Computed values

## Ir8ZnBa7F48 [No. 1]
r²SCAN results
remark: the magnetic order is undecided
largest site-resolved magnetic moment: 0.51 Bohr magnetons
magnetization: 0.10 T
min(E_non-FM) − EFM: 0.0 meV per magnetic atom

## In5Zn2Pd4Ni13N4 [No. 123]
r²SCAN results
bulk modulus B: 183 GPa

## MgLiCl3 [No. 161]
r²SCAN+rVV10 results
atomic volume: 19 A^3/atom

## ordered Hf1.5Zr1.5Mo2N3S4Br2F [No. 143]
r²SCAN results
bulk modulus B: 35 GPa

## ordered CuIn0.5Al0.5Se2 [No. 82]
HSE results
atomic volume: 23 A^3/atom

## sodium tellurate(IV) [No. 14]
r²SCAN+rVV10 results
magnetic moment per atom: 0.0 μB/atom

## CuMn2 [No. 12]
r²SCAN results
atomic volume: 13 A^3/atom

## Cd2Nb2O7 [Ima2], (010) surface
r²SCAN results
γ_surf: 1.4 J/m2

## HfGa2Se2S2 [No. 164]
r²SCAN results
calculated electronic band gap: 0.8 eV

## BeZnGe2As4 [I-4], (112) surface
r²SCAN results
remark: may be polar
γ_surf: 0.9 J/m2

## HfLi2N2 [No. 164]
HSE results
calculated minimum direct band gap: 3.86 eV

## ordered Ge0.2Si0.8C [No. 4]
the study of doping limits (r²SCAN+rVV10, against HSE06's band edges) results
p-type doping limit relative to the valence band maximum: -0.70 eV
n-type doping limit (E_CBM − EF): -0.58 eV
larger of the doping-limit offsets EC − E_lim(n) and E_lim(p) − EV: -0.58 eV

## CeTh6HfO16 [F-43m]
r²SCAN results
clamped-ion permittivity ε∞ computed with the r2SCAN functional: 4.80

## WTaZr2C3N [No. 156]
r²SCAN results
remark: with spin-orbit coupling
energy above the lowest-energy combination of other phases: 83 meV/atom

## Nb3CsO8 [No. 11], (001) surface plane, slab: large
the study of adsorption in HSE06 (starting from r²SCAN's structures) results
energy of adsorption of OH from the Heyd–Scuseria–Ernzerhof (HSE06) functional: 2.47 eV

## ScVN [P4/nmm]
r²SCAN results
heat of formation: -1.4 eV atom⁻¹